CoPd3In2 (Cm) was studied in HSEsol, where its near-Fermi-level density of states (DOS, window half-width ≈ 0.4 eV) equals 0.301 states/eV per atom, its electron spin polarization in an energy window around EF equals -3.22 % and its highest spin moment of any atom equals 1.973 μ_B.